Simulation summary

Compound  Case  Method  ΔZPE of reaction, from isolated reactants to product [eV]
Si(100)-(2×1), with one H on each dimer atom  etch step (*O)2(*SiH)SiH + H2O2(g) → (*O)(*SiH)SiH(OH) + *OOH (H2O2 breaking the Si-O back bond; O inserted in two of its back bonds), 1.18 nm² cell  r²SCAN+rVV10  0.04